At the ωB97M-V//PBE0-D3(BJ) level, the gas-phase reaction [TaMe5]2 → 2 TaMe5 (remark: not checked against measurements; the dimer is a loose pair) shows a G(products) − G(reactants) at 298 K and 1 bar of -33 kJ/mol, a G(products) − G(reactants) at 500 K and 1 bar of -70 kJ/mol and a G(products) − G(reactants) at 700 K and 1 bar of -106 kJ/mol.